Q: What does r2SCAN+D3(BJ)-ATM give for KRbTl2O2 (Cm) (remark: without LO-TO splitting)?
A: The highest phonon wavenumber at q = 0 (without LO–TO splitting) is 375 cm⁻¹.

Task: estimate the DFT-PBEsol result for NbZrW (Imma) (remark: without LO-TO splitting).
Answer: highest phonon wavenumber at q = 0 (without LO–TO splitting) 327 cm⁻¹

Q: What does hybrid DFT (HSE06) give for AuAlSe₂ (gold aluminum selenide) (#122) (remark: without LO-TO splitting)?
A: The highest phonon wavenumber at q = 0 (without LO–TO splitting) is 353 cm⁻¹.

Task: estimate the PET-MAD-S 1.6 (machine-learned potential) result for Ta2SiC (R-3m) (remark: without LO-TO splitting).
Answer: highest phonon wavenumber at q = 0 (without LO–TO splitting) 636 cm⁻¹